DFT results

With r²SCAN+rVV10, we obtain for CoGa3(100) (P42/mnm)/La(0001) (P63/mmc) a W_sep of 2.90 J/m², a smallest cross-interface atomic separation of 2.60 angstrom and a Φ(CoGa3) − Φ(La) of 1.08 eV.
Calculations on As(0001) (R-3m)/MnAs(10-11) (P63/mmc) with r²SCAN+rVV10 yield a W_sep of 1.13 J/m², a smallest cross-interface atomic separation of 2.47 angstrom and a Φ(As) − Φ(MnAs) of 0.86 eV.
With r²SCAN+rVV10, we obtain for Zr(0001) (P63/mmc)/Bi2GeTe4(0001) (R-3m) (remark: this method failed a lab check: work of separation) a W_sep of 2.08 J/m².
Calculations on P42/n Hf3Ge(110) on P63/mmc WS2(0001) with r²SCAN+rVV10 (remark: this method failed a lab check: work of separation) yield a W_sep of 2.23 J/m².